{"formula": "F-43m GaP containing 7.7×10²⁰ cm⁻³ of Se_P defects (3.12% of P sites)", "case": "neutral dopants in a periodic supercell, undoped r2SCAN lattice parameters, without SOC", "xc": "HSE06 on r2SCAN geometries", "remark": "not checked against measurements", "dopant scattering potential for electrons (rms matrix element times cell volume, between states 1.15 Å⁻¹ apart and 0.03 eV from the band edge) [eV Å³]": 130}
{"formula": "AlSb (F-43m) with O on 6.25% of the Sb sites (1.1×10²¹ cm⁻³)", "case": "periodic array of neutral dopants, at the undoped r2SCAN+rVV10 lattice, site symmetry 3m, no spin-orbit coupling", "xc": "HSE06 on r2SCAN geometries", "remark": "not checked against measurements", "dopant scattering potential for electrons (rms matrix element times cell volume, between states 1.02 Å⁻¹ apart and 0.02 eV from the band edge) [eV Å³]": 100}
{"formula": "Y-substituted InGaZnO4 (R3m, 11.1% of the In sublattice, 1.4×10²¹ cm⁻³)", "case": "crystalline, Ga and Zn in distinct layers, ordered neutral dopants, lattice constants fixed at pristine r2SCAN values, SOC neglected", "xc": "TASK on r2SCAN geometries", "remark": "not checked against measurements", "dopant scattering potential for electrons (rms matrix element times cell volume, between states 0.73 Å⁻¹ apart and 1.51 eV from the band edge) [eV Å³]": 35}
{"formula": "CdTe (F-43m) with Al on 6.25% of the Cd sites (9.0×10²⁰ cm⁻³)", "case": "periodic array of neutral dopants, at the undoped r2SCAN+rVV10 lattice, no spin-orbit coupling", "xc": "r2SCAN meta-GGA", "remark": "not checked against measurements", "dopant scattering potential for electrons (rms matrix element times cell volume, between states 0.96 Å⁻¹ apart and 1.06 eV from the band edge) [eV Å³]": 37}
{"formula": "MgZnO2 (Pmc21) with Hf on 3.12% of the Mg sites (6.6×10²⁰ cm⁻³)", "case": "ordered alloy, periodic array of neutral dopants, at the undoped r2SCAN lattice, no spin-orbit coupling", "xc": "r2SCAN meta-GGA", "remark": "not checked against measurements", "dopant scattering potential for electrons (rms matrix element times cell volume, between states 0.56 Å⁻¹ apart and 0.78 eV from the band edge) [eV Å³]": 100}
{"formula": "Mn-substituted InGaZnO4 (R3m, 11.1% of the Ga sublattice, 1.4×10²¹ cm⁻³)", "case": "crystalline, Ga and Zn in distinct layers, ordered neutral dopants, lattice constants fixed at pristine r2SCAN values, SOC neglected", "xc": "LAK on r2SCAN geometries", "remark": "not checked against measurements", "dopant scattering potential for electrons (rms matrix element times cell volume, between states 0.73 Å⁻¹ apart and 1.51 eV from the band edge) [eV Å³]": 51}
{"formula": "cubic ZnS (F-43m) with Br on 3.12% of the S sites (8.0×10²⁰ cm⁻³)", "case": "periodic array of neutral dopants, at the undoped r2SCAN lattice, no spin-orbit coupling", "xc": "r2SCAN meta-GGA", "remark": "not checked against measurements", "dopant scattering potential for electrons (rms matrix element times cell volume, between states 0.58 Å⁻¹ apart and 1.17 eV from the band edge) [eV Å³]": 28}
{"formula": "F-43m BAs containing 5.7×10²⁰ cm⁻³ of Ge_B defects (1.56% of B sites)", "case": "neutral dopants in a periodic supercell, undoped r2SCAN lattice parameters, without SOC", "xc": "LAK on r2SCAN geometries", "remark": "not checked against measurements", "dopant scattering potential for electrons (rms matrix element times cell volume, between states 0.66 Å⁻¹ apart and 0.01 eV from the band edge) [eV Å³]": 11}
{"formula": "2H-MoS2 (P63/mmc) containing 2.3×10²¹ cm⁻³ substitutional Se_S defects (6.25% of S sites)", "case": "bulk layered structure, periodically repeated neutral impurities, r2SCAN+rVV10 lattice of the pure host, spin-orbit coupling not included", "xc": "LAK on r2SCAN+rVV10 geometries", "remark": "not checked against measurements", "dopant scattering potential for electrons (rms matrix element times cell volume, between states 1.14 Å⁻¹ apart and 0.02 eV from the band edge) [eV Å³]": 5}
{"formula": "Nb-doped MgZnO2 (Pmc2₁), 6.25% Nb_Zn, 1.3×10²¹ cm⁻³", "case": "atomically ordered alloy, neutral dopants on a regular lattice, r2SCAN cell of the dopant-free crystal, SOC off", "xc": "TASK on r2SCAN geometries", "remark": "not checked against measurements", "dopant scattering potential for electrons (rms matrix element times cell volume, between states 0.74 Å⁻¹ apart and 1.26 eV from the band edge) [eV Å³]": 66}
{"formula": "BP (F-43m) with Ge on 1.56% of the B sites (6.7×10²⁰ cm⁻³)", "case": "periodic array of neutral dopants, at the undoped r2SCAN lattice, no spin-orbit coupling", "xc": "r2SCAN meta-GGA", "remark": "not checked against measurements", "dopant scattering potential for electrons (rms matrix element times cell volume, between states 0.69 Å⁻¹ apart and 0.04 eV from the band edge) [eV Å³]": 9}
{"formula": "anatase TiO2 (I41/amd) with Sb on 6.25% of the Ti sites (1.8×10²¹ cm⁻³)", "case": "periodic array of neutral dopants, at the undoped r2SCAN lattice, no spin-orbit coupling", "xc": "LAK on r2SCAN geometries", "remark": "not checked against measurements", "dopant scattering potential for electrons (rms matrix element times cell volume, between states 0.66 Å⁻¹ apart and 0.12 eV from the band edge) [eV Å³]": 38}
{"formula": "Bi-substituted diamond (Fd-3m, Bi/(Bi+C) = 0.781%, Bi content 1.4×10²¹ cm⁻³)", "case": "neutral dopants in a periodic supercell, undoped r2SCAN lattice parameters, without SOC", "xc": "LAK on r2SCAN geometries", "remark": "not checked against measurements; its carriers are neither clearly free nor bound", "dopant scattering potential for electrons (rms matrix element times cell volume, between states 0.88 Å⁻¹ apart and 0.00 eV from the band edge) [eV Å³]": 13}
{"formula": "F-43m GaSb containing 2.7×10²⁰ cm⁻³ of Te_Sb defects (1.56% of Sb sites)", "case": "periodic doping, neutral charge state, lattice vectors held at pristine r2SCAN+rVV10 values, SOC off", "xc": "r2SCAN meta-GGA", "remark": "not checked against measurements", "dopant scattering potential for electrons (rms matrix element times cell volume, between states 0.89 Å⁻¹ apart and 0.18 eV from the band edge) [eV Å³]": 91}
{"formula": "Sb_Ge-doped rutile-type GeO2 (P42/mnm) at 4.17% Ge-site occupancy (1.5×10^21 cm^-3)", "case": "neutral dopants in a periodic supercell, undoped r2SCAN lattice parameters, without SOC", "xc": "LAK on r2SCAN geometries", "remark": "not checked against measurements", "dopant scattering potential for electrons (rms matrix element times cell volume, between states 0.73 Å⁻¹ apart and 1.54 eV from the band edge) [eV Å³]": 90}
{"formula": "GaSb (F-43m) at 6.25% S occupancy of the Sb site (1.1×10²¹ S atoms per cm³)", "case": "periodic doping, neutral charge state, lattice vectors held at pristine r2SCAN+rVV10 values, SOC off", "xc": "r2SCAN meta-GGA", "remark": "not checked against measurements", "dopant scattering potential for electrons (rms matrix element times cell volume, between states 1.03 Å⁻¹ apart and 0.17 eV from the band edge) [eV Å³]": 98}
{"formula": "F-43m GaSb containing 5.5×10²⁰ cm⁻³ of Te_Sb defects (3.12% of Sb sites)", "case": "periodic doping, neutral charge state, lattice vectors held at pristine r2SCAN+rVV10 values, SOC off", "xc": "LAK on r2SCAN geometries", "remark": "not checked against measurements", "dopant scattering potential for electrons (rms matrix element times cell volume, between states 0.89 Å⁻¹ apart and 0.14 eV from the band edge) [eV Å³]": 65}
{"formula": "F-43m InP containing 6.1×10²⁰ cm⁻³ of Y_In defects (3.12% of In sites)", "case": "periodic doping, neutral charge state, lattice vectors held at pristine r2SCAN+rVV10 values, SOC off", "xc": "LAK on r2SCAN geometries", "remark": "not checked against measurements", "dopant scattering potential for electrons (rms matrix element times cell volume, between states 0.93 Å⁻¹ apart and 0.90 eV from the band edge) [eV Å³]": 80}
{"formula": "α-Ga2O3 (R-3c) doped with F on 1.04% of the O sites (6.5×10²⁰ cm⁻³)", "case": "neutral dopants in a periodic supercell, undoped r2SCAN lattice parameters, without SOC", "xc": "LAK on r2SCAN geometries", "remark": "not checked against measurements", "dopant scattering potential for electrons (rms matrix element times cell volume, between states 0.59 Å⁻¹ apart and 1.04 eV from the band edge) [eV Å³]": 48}
{"formula": "Al-doped MgZnO2 (Pmc2₁), 6.25% Al_Mg, 1.3×10²¹ cm⁻³", "case": "atomically ordered alloy, neutral dopants on a regular lattice, r2SCAN cell of the dopant-free crystal, SOC off", "xc": "TASK on r2SCAN geometries", "remark": "not checked against measurements", "dopant scattering potential for electrons (rms matrix element times cell volume, between states 0.74 Å⁻¹ apart and 1.26 eV from the band edge) [eV Å³]": 36}
{"formula": "InGaZnO4 (R3m) with W on 6.25% of the Ga sites (7.7×10²⁰ cm⁻³)", "case": "crystal with Ga and Zn in separate layers, periodic array of neutral dopants, at the undoped r2SCAN lattice, site symmetry 3m, no spin-orbit coupling", "xc": "r2SCAN meta-GGA", "remark": "not checked against measurements; another form is close in energy, and other methods may prefer it", "dopant scattering potential for electrons (rms matrix element times cell volume, between states 0.60 Å⁻¹ apart and 1.09 eV from the band edge) [eV Å³]": 36}
{"formula": "In:CdS in the wurtzite (P6₃mc) structure at [In] = 5.5×10²⁰ cm⁻³, i.e. 2.78% of the Cd sites", "case": "periodic doping, neutral charge state, lattice vectors held at pristine r2SCAN+rVV10 values, SOC off", "xc": "LAK on r2SCAN geometries", "remark": "not checked against measurements", "dopant scattering potential for electrons (rms matrix element times cell volume, between states 0.47 Å⁻¹ apart and 0.85 eV from the band edge) [eV Å³]": 190}
{"formula": "4H-SiC (space group P6₃mc) with 1.56% of the Si atoms replaced by O (7.6×10²⁰ cm⁻³)", "case": "periodic array of neutral dopants, hexagonal site beside 4 C, at the undoped r2SCAN lattice, site symmetry m, no SOC", "xc": "HSE06 on r2SCAN geometries", "remark": "not checked against measurements; another form is close in energy, and other methods may prefer it", "dopant scattering potential for electrons (rms matrix element times cell volume, between states 1.18 Å⁻¹ apart and 0.00 eV from the band edge) [eV Å³]": 36}
{"formula": "Se-doped InN (P63mc, 6.25% of N sites substituted, 2.0×10²¹ cm⁻³)", "case": "neutral dopants in a periodic supercell, undoped r2SCAN lattice parameters, without SOC", "xc": "HSE06 on r2SCAN geometries", "remark": "not checked against measurements", "dopant scattering potential for electrons (rms matrix element times cell volume, between states 0.55 Å⁻¹ apart and 1.44 eV from the band edge) [eV Å³]": 50}